1. HfZrAg8 in C2/m, +2.4% uniaxial strain along [100]: r2SCAN meta-GGA distance from Zr to its farthest first-shell neighbor 3.011 Å, average Poisson strain -0.842 %
2. MgLa2Co2 in Cmmm, +2.4% uniaxial strain along [001], other dimensions held: r2SCAN meta-GGA magnetic moment 0.39 μB/atom
3. Ir$_2$HgGa in No. 225: DFT (PBEsol) lowest zone-center optical phonon frequency (negative if imaginary) 101.8 cm⁻¹
4. CdScPdNi in No. 216: r2SCAN meta-GGA c$_{44}$ 58.85 GPa, VRH Poisson's ratio 0.403
5. BeHgCuS$_3$ in No. 44: MGGAC near-Fermi-level density of states (DOS, window half-width ≈ 0.2 eV) 0.379 states/eV per atom
6. Fe$_6$InSi in No. 166, FM state: HSE06 hybrid DFT (remark: doubtful: it includes the strain energy of another functional's geometry) formation energy per atom 0.07 eV atom⁻¹
7. AuAsSe$_4$ in No. 15: HSE06 hybrid DFT computed direct band gap 1.447 eV
8. VSi$_4$C$_4$Sn in No. 8: DFT (PBEsol) formation energy per atom 0.19 eV atom⁻¹
9. InSbS in C2/m: TASK average electron effective mass 0.25 m_0
10. Nb$_5$C$_4$N in No. 166, pressure: 2.5 GPa: r2SCAN meta-GGA change in cell volume -0.796 %
11. In$_2$Ga$_3$As$_2$Sb$_3$ in No. 44: SevenNet-0 (machine-learned potential) (remark: without LO-TO splitting) highest Γ-point phonon frequency 204 cm⁻¹
12. NiGe2 in C2/m: PET-OMat-S (machine-learned potential) average volume per atom 15.5 Å^3/atom
13. CSe$_2$ in No. 62: DFT-LDA lowest zone-center optical phonon frequency (negative if imaginary) 17.19 cm⁻¹
14. D019 Ti3In in P63/mmc, +1% uniaxial strain along [1-100]: rSCAN near-Fermi-level density of states (DOS, window half-width ≈ 0.2 eV) 0.880 states/eV per atom
15. Ag2PdF3Br in Amm2: DFT (PBEsol) calculated density 6.323 g/cm^3, mean NN distance 2.181 Å, unit cell dimension a 3.551 Å, cell parameter along the b axis 7.020 Å, lattice parameter c 9.672 Å, Ag-site bond length averaged over the 6 nearest neighbours 2.592 Å
16. Hf$_3$TaBi$_2$As$_2$ in No. 156: HSEsol computed E$_{gap}$ 0.00 eV
17. Pb$_3$CdSnS$_5$ in No. 160: MACE-MPA-0 (machine-learned potential) VRH shear modulus G 20.09 GPa, polycrystalline Young's modulus (Hill) 53.64 GPa, c$_{11}$ 74.95 GPa, c$_{12}$ 42.43 GPa, c$_{13}$ 43.62 GPa, c$_{33}$ 77.72 GPa
18. GeBiSbTe₄, 2D sheet: HSE06 hybrid DFT unit cell dimension a 4.256 Å, cell parameter along the b axis 7.377 Å, mean NN distance 2.930 Å, thickness excluding van der Waals radii 11.24 Å
19. TlCrO$_2$Cl$_2$ in No. 25, antiferromagnetic order between adjacent (001) planes: r²SCAN+rVV10 average volume per atom 18.1 Å^3/atom
20. Zr$_3$NiGe$_2$Si$_2$ in No. 25, pressure: 5 GPa: DFT (PBEsol) average volume per atom 16.2 Å^3/atom
21. HfTi$_3$CrC$_5$ in No. 160, -0.75% (0001) biaxial strain: SCAN+rVV10 average volume per atom 10.0 Å^3/atom
22. CuSnZn$_2$O$_4$ in No. 44: DFT-LDA near-Fermi-level density of states (DOS, window half-width ≈ 0.2 eV) 0.248 states/eV per atom
23. C$_5$H$_5$NTe$_3$ in No. 2, -1.2% (001) biaxial strain: HISS computed direct band gap 1.081 eV
24. Co$_4$Ni$_3$Ru in No. 10: MACE-MPA-0 (machine-learned potential) average volume per atom 11.4 Å^3/atom